compound; symmetry; method; result
cubic Sr₃LaMn₄O₁₂; Im-3m, No. 229; r²SCAN+U; "nearest-neighbour Mn–O distance 1.92 angstrom; nearest-neighbour La–O distance 2.67 angstrom; nearest-neighbour Sr–O distance 2.71 angstrom"
PtS; P42/mmc; r²SCAN shifted to the HSE06 gap; "refractive index in the long-wavelength limit 3.28; electronic part of the relative permittivity (ε_el) 10.7; real refractive index (589 nm) 3.76; Δn(λ → ∞) 0.526; birefringence value (Δn) at λ = 589 nm 0.886; energy at which direct absorption first reaches 1 per micrometre 2.13 eV"